Calculated properties

PBEsol gives CaTaP2 [R-3m] a volume of 19 Å³ per atom.
SCAN predicts that Y2ScInN4 [P4mm] (under biaxial strain of -2% in the (001) plane) has a computed band gap of 0.8 eV.